DFT results

Formula & Symmetry & Case & Theory & Remark & Result \\
\hline
SiS2-type beryllium diiodide & - & at 300 K & r²SCAN+rVV10 & - & median speed (heat carriers along the best direction) 1.8 km/s; median lifetime (heat carriers along the best direction) 5.7 ps \\
tungstia & P6_3/mcm, #193 & holes & HSE06+SOC & - & Seebeck coefficient at 900 K (doping 1e+18 per cm³) 808 μV/K; Seebeck coefficient at 900 K (doping 1e+19 per cm³) 609 μV/K; Seebeck coefficient at 900 K (doping 1e+20 per cm³) 411 μV/K; Seebeck coefficient at 900 K (doping 1e+21 per cm³) 211 μV/K \\
Sr6Mg23 & Fm-3m & - & r²SCAN & - & mean phonon frequency (Sr) 86 cm-1; mean phonon frequency (Mg) 172 cm-1 \\
AgCsCl2 & P4/nmm, #129 & - & r²SCAN+rVV10 & - & mean phonon frequency (Cs) 53 cm-1; mean phonon frequency (Ag) 74 cm-1; mean phonon frequency (Cl) 134 cm-1 \\
Cu2MgSiTe4 & I-42m & at 600 K & r²SCAN+rVV10 & - & lattice thermal conductivity (a) 2.8 W/(m K); lattice thermal conductivity (b) 2.8 W/(m K); lattice thermal conductivity (c) 2.3 W/(m K) \\
TbTlP2Se6 & P2_1, #4 & - & r²SCAN+rVV10 and r²SCAN & - & strongest Raman line 222 cm-1; strongest Raman line percent of area 36; strongest Raman line efficiency 6200 ×10⁻⁹ per cm per sr; total Raman efficiency 17000 ×10⁻⁹ per cm per sr; mean electronic permittivity 7.51 \\
Ba5P4 & Cmce, #64 & - & r²SCAN+SOC & The undoped crystal's own electrons and holes change the coefficient by 10 μV/K or more up to 10¹⁸ per cm³ at 900 K, and the second set's often at heavier doping and lower temperature too. Those values hang on the gap, and on giving electrons and holes the same relaxation time. r2SCAN usually makes a gap too narrow. HSE06 gives these bands a gap of 1.52 eV & undoped Seebeck coefficient with scattering by density of states (600 K) 873 μV/K; undoped Seebeck coefficient with scattering by density of states (900 K) 529 μV/K \\
AlGaZnTe3Se & P1, #1 & - & r²SCAN+rVV10 and r²SCAN & - & strongest Raman line 116 cm-1; strongest Raman line percent of area 38; strongest Raman line efficiency 4300 ×10⁻⁹ per cm per sr; total Raman efficiency 11000 ×10⁻⁹ per cm per sr; mean electronic permittivity 7.74 \\